At the r2SCAN with HSE06 band edges level, interstitial Cu in InAl3As4 (P-43m) (an ordered alloy) (remark: a lower state may be missing; a charge may not be stable; such peaks were too low in GaN) shows an emission peak if radiative (hole capture at charge 0) of 1.50 eV.
According to r2SCAN with HSE06 band edges, yttrium substituting for titanium (YTi) in anatase (titanium dioxide) (remark: such peaks were too low in GaN; this method missed its lab check on levels) has an emission peak if radiative (electron capture at charge 0) of 1.42 eV.
At the r2SCAN with HSE06 band edges level, iridium substituting for aluminum (IrAl) in Al7BN8 (Cm, No. 8) (chemically ordered alloy, 4b site, 4 N neighbors, mean bond length 1.90 Å) (remark: such peaks were too low in GaN) shows an emission peak if radiative (electron capture at charge +1) of 2.17 eV.